## SrIn2SnO6 [R-3]
PBEsol results
mean electron mass: 0.32 m_e

## Br2 Cl4 Pb1 Rb1 Sb1 [#5]
PBEsol results
mean electron mass: 0.70 m_e

## Au2 K2 Mg1 Se4 Zn1 [#21]
r²SCAN results
mean electron mass: 0.43 m_e

## Cd2 Na2 Sn1 Te4 [#12]
r²SCAN results
mean electron mass: 0.25 m_e

## Ag1 Al1 Cd1 Te3 [#8]
PBEsol+U results
mean electron mass: 0.08 m_e

## Al2 Ge1 Te1 [#122]
TASK results
remark: doubtful
mean electron mass: 0.32 m_e

## Bi1 Cl1 I2 Mg3 [#6]
r²SCAN results
mean electron mass: 0.24 m_e

## Hg1 O1 Sb1 Se1 [#5]
LDA results
mean electron mass: 0.27 m_e